First-principles data

According to r2SCAN, the (001) surface of TiNbO4 in Cm (ending in half a plane of Ti over O) has a mean surface excess energy per unit area of 1.28 J/m^2 and a mean direction-averaged surface stress (tensile positive) of -0.5 N/m.

According to r2SCAN, the (001) surface of Gd2Au5Al10Si2 in I4/mmm (ending in Gd over Si and, on the other side, ending in Au over 2 Al and Au) has a mean surface excess energy per unit area of 1.48 J/m^2 and a mean direction-averaged surface stress (tensile positive) of 0.2 N/m.